First-principles data

At the PBEsol ΔSCF on HSE06 geometries level, a Si atom (bonded to 3 Si at 2.34 to 2.37 Å; 2.2 Å from the defect's centre; 3.3 Å into the Si from the interface) at a Si vacancy (charge 0; 2.1 Å into the Si from the interface) in a stack of SiO2 on Si(001) under 1.5% biaxial compression (remark: atoms' shifts narrowly missed their lab check; one small model of the interface; the frozen core made Si's shifts 12% too large in test molecules) shows a ΔE_B(Si 2p) referenced to the mean E_B inside the Si without the defect of -0.69 eV, an initial-state contribution to the Si 2p core-level shift relative to the mean line position inside the defect-free Si of -0.63 eV and a Si 2p BE shift due to core-hole screening, relative to the mean line inside the Si in the absence of the defect of -0.06 eV.
According to HSE06 ΔSCF on r2SCAN geometries, a complex of a Mg-for-Si substitution and antisite Si on the N sublattice in beta-trisilicon tetranitride (charge +3, on the N site with 3 Si at 1.73 to 1.74 Å, atom: Si with 3 N at 1.71 to 1.76 Å, 1.7 Å from the defect) (remark: such values missed their lab check; the frozen core may make Si's shifts 10 to 20% too large) has a Si 2p binding energy shift with respect to the pristine bulk of 1.04 eV.
At the HSE06 ΔSCF level, a Si atom (bonded to 1 H at 1.51 Å, 1 O at 1.72 Å and 3 Si at 2.36 to 2.45 Å; bonded to the added H; 0.4 Å into the Si0.75Ge0.25 from the interface) at interstitial H (charge -1; 0.1 Å into the Si0.75Ge0.25 from the interface) in a stack of SiO2 on Si0.75Ge0.25(110) biaxially strained to the Si lattice constant (remark: atoms' shifts narrowly missed their lab check; one small model of the interface; the frozen core made Si's shifts 12% too large in test molecules) shows a Si 2p BE shift vs. the same atom without the defect of -0.91 eV.
At the HSE06 ΔSCF level, a Si atom (bonded to 3 Si at 2.33 to 2.35 Å and 1 Ge at 2.39 Å; 3.2 Å from the defect's centre; 6.3 Å into the Si0.5Ge0.5 from the interface) at interstitial H (charge +1; 8.3 Å into the Si0.5Ge0.5 from the interface) in a stack of epi-Si0.5Ge0.5 on (001) Si with no strain relaxation (remark: atoms' shifts narrowly missed their lab check; one small model of the interface; the frozen core made Si's shifts 12% too large in test molecules) shows a Si 2p BE shift vs. the same atom without the defect of 0.35 eV.
According to PBEsol ΔSCF on HSE06 geometries, a Si atom (bonded to 2 O at 1.62 to 1.63 Å and 2 Si at 2.37 to 2.42 Å; bonded to the added O; 0.9 Å into the Si from the interface) at a regular Si-Si bond with added O (charge 0; 0.9 Å into the Si from the interface) in a stack of Si4O5N2 on Si(001) (remark: atoms' shifts narrowly missed their lab check; one small model of the interface; the frozen core made Si's shifts 12% too large in test molecules) has a ΔE_B(Si 2p) referenced to the mean E_B inside the Si without the defect of 1.67 eV, an initial-state contribution to the Si 2p core-level shift relative to the mean line position inside the defect-free Si of 1.03 eV and a Si 2p BE shift due to core-hole screening, relative to the mean line inside the Si in the absence of the defect of 0.64 eV.
At the PBEsol ΔSCF on HSE06 geometries level, a Si atom (bonded to 3 Si at 2.35 to 2.42 Å; 0.0 Å from the defect's centre; 0.4 Å into the Si from the Si/SiO2 interface at the channel's lower face) at a Si dangling bond (backed by three Si) (charge -1; 0.4 Å into the Si from the Si/SiO2 interface at the channel's lower face) in a stack of ZrO2/SiO2/(001) Si heterostructure (remark: atoms' shifts narrowly missed their lab check; one small model of the interface; the frozen core made Si's shifts 12% too large in test molecules) shows a ΔE_B(Si 2p) referenced to the mean E_B inside the Si without the defect of -1.17 eV, an initial-state contribution to the Si 2p core-level shift relative to the mean line position inside the defect-free Si of -1.13 eV and a Si 2p BE shift due to core-hole screening, relative to the mean line inside the Si in the absence of the defect of -0.04 eV.
At the PBEsol ΔSCF on HSE06 geometries level, a Si atom (bonded to 4 N at 1.69 to 1.90 Å; 3.3 Å from the defect's centre; 1.4 Å into the amorphous Si3N4 from the interface) at an N vacancy (charge +1; 1.2 Å into the amorphous Si3N4 from the interface) in a stack of Si3N4 on Si(111) (remark: atoms' shifts narrowly missed their lab check; one small model of the interface; atoms move off their sites; the frozen core made Si's shifts 12% too large in test molecules) shows a Si 2p BE shift vs. the same atom without the defect of 0.72 eV, a contribution of initial-state effects to the silicon 2p XPS shift compared with the same atom without the defect of 0.74 eV and a final-state relaxation contribution to the Si 2p BE shift vs. the same atom with no defect of -0.02 eV.
According to PBEsol ΔSCF on r2SCAN geometries, a complex of a Si-for-As substitution and a Sn-for-Ga substitution in gallium monoarsenide (charge 0, atom: Si with 3 Ga at 2.38 Å and 1 Sn at 2.53 Å, part of the defect) (remark: such values missed their lab check; one k-point can split like atoms by about 0.3 eV; the frozen core may make Si's shifts 10 to 20% too large; less sure, as charge may have moved towards the hole) has a Si 2p XPS chemical shift vs. Si on the Ga site (q = +1) of -2.18 eV.